First-principles data

r2SCAN gives fcc Al Σ11 (113)[1-10] symmetric tilt grain boundary containing Si solute (one solute per 0.93 nm² of boundary area) (remark: not checked against measurements) a FS segregation energy with the solute in its most stable site on either fracture surface, substitutional site in bulk Al as zero (negative = bound) of -0.41 eV.